DFT results

Q: What does DFT-r2SCAN give for SeTiZr3 (Pm-3m)?
A: The density of states within about 0.2 eV of the Fermi energy is 0.803 states/eV per atom.

Q: What does PET-OMat-S (machine-learned potential) give for In5N2Sb3 (Imm2) (remark: doubtful: it relaxed to a cell whose proportions differ from the given one's by over 8%)?
A: The lowest Γ-point phonon frequency excluding acoustic modes (imaginary reported as negative) is -37.66 1/cm.